{"formula": "oxygen vacancy near the HfO2/Ge(001) interface", "case": "1.2 Å into the amorphous HfO2 from interface 1, the upper (001) face of Ge against HfO2, total charge +1, reaction: H in the O vacancy → the vacancy + H on a nearby anion", "xc": "HSE06 + transition-state theory with a kT/h prefactor", "remark": "one path at one site in one model; the products have a lower arrangement; not checked against measurements", "zero-point-corrected log10 of the reverse reaction rate in s⁻¹ at 125 °C": 8.4, "zero-point-corrected log10 of the reverse reaction rate in s⁻¹ at 400 °C": 10.5}